According to r²SCAN, a random alloy of CuAl0.5In0.5Se2 [I-42d] has an energy of formation of -0.65 eV per atom.

According to r2SCAN+rVV10, a random solid solution of Cu₂CdSnTe₂S₂ [I4̄2m, no. 121] has a volume of 25.0 Å³ per atom.